Task: estimate the HSE06 result for CeCrN2H (P4/mmm).
Answer: calculated minimum direct band gap 1.41 eV